splitting of surface-bound SiCl₃N(CH₃)₂ into surface-bound N(CH₃)₂ and SiCl₃ on the Si-terminated (210) face of HfSi (b shortest, a longest) / harmonic transition-state theory on RPBE//rev-vdW-DF2 (remark: only an estimate, as no saddle converged; further bonds break past the saddle; the reactant is unbound in this method, so this means little) / log10 of the forward rate constant in s⁻¹ (200 °C): 9.2 / log10 of the forward rate constant in s⁻¹ (300 °C): 9.7 / log10 of the forward rate constant in s⁻¹ (400 °C): 10.1
neutral-ligand loss channel Pd(OH)(Me-amd) + e⁻ → Pd(OH)⁻ + Me-amd for the isolated molecule, Me-amd: N,N'-dimethylacetamidinato / PBE0-D3(BJ)//ωB97X-D3(BJ) (remark: not checked against measurements) / thermochemical threshold energy at 0 K: 1.48 eV
PtAl2 in Fm-3m, Na on Pt's site, rich limits set by the pure elements or spontaneous vacancies, ignoring other compounds / RPBE on r²SCAN geometries (remark: not checked against measurements) / solution energy (Pt-rich, Na from bulk Na): 4.45 eV / solution energy (Al-rich, Na from bulk Na): 1.81 eV
gaseous Se(CF3)2, name: bis(trifluoromethyl)selenium / CCSD(T)//ωB97X-D3(BJ) / vertical ionization energy: 10.59 eV
an O vacancy near the interface of SiO2 on Si(001), 3.1 Å into the amorphous SiO2 from interface 2, at a site bonded to 2 Si / DFT-HSE06 (remark: one site in one model; the carrier is trapped on other atoms nearby; its rebonding leaves an atom further out short of a bond; the defect moves or rebonds away from this site; this method missed its lab check) / effective correlation energy U (charge 0): 4.06 eV
α-cristobalite SiO2(101) with 4.9 single silanols per nm², reaction O-AlMeCl* + H2O2 → O-AlCl(OOH)* + CH4 (co-reactant's ligand exchange; following O-H* + AlMe2Cl → O-AlMeCl* + CH4; the grafted Al is bonded to one O and one OH of the surface), 1.63 nm² cell / transition-state theory on HSE06-D3(BJ)//r²SCAN+rVV10 with a ωB97M-V cluster correction (remark: r2SCAN+rVV10 missed its lab check on barriers) / log10 of the rate of crossing the barrier in s⁻¹ (from the gas at 1 Torr, per free site, 100 °C): -3.9 / log10 of the rate of crossing the barrier in s⁻¹ (from the gas at 1 Torr, per free site, 200 °C): -3.0 / log10 of the rate of crossing the barrier in s⁻¹ (from the gas at 1 Torr, per free site, 300 °C): -2.3 / log10 of the rate of crossing the barrier in s⁻¹ (from the gas at 1 Torr, per free site, 400 °C): -1.9 / log10 of the rate constant of crossing the barrier in s⁻¹ (from the adsorbed state, 100 °C): -2.6 / log10 of the rate constant of crossing the barrier in s⁻¹ (from the adsorbed state, 200 °C): 0.5
dissociation of adsorbed SiH₃SiH₂ into adsorbed SiH₃ and SiH₂ on Si-terminated Mo₃Si(110) with 4.4 preadsorbed Cl atoms per nm², 1.35 nm² cell / harmonic transition-state theory on RPBE//rev-vdW-DF2 / log10 of the backward rate constant in s⁻¹ (300 °C, per site at unit coverages): 6.0
amorphous gallium-zinc oxide (5:1 Ga:Zn), O atom (neighbours Ga at 1.83 Å (which has 4 O), Ga at 1.87 Å (5 O), Ga at 1.93 Å (5 O); 2.48 Å from the defect) at an O vacancy holding two H (charge 0; as two H on metals; the missing O was bonded to 3 Ga; nearest metals Ga at 1.9 Å, Ga at 2.1 Å, Ga at 2.6 Å, Ga at 3.0 Å and Ga at 3.4 Å) / LAK ΔSCF on r²SCAN geometries (remark: not checked against measurements; a learned potential made the glass) / core-level O 1s binding-energy shift (relative to its element's mean in the defect-free film): -0.04 eV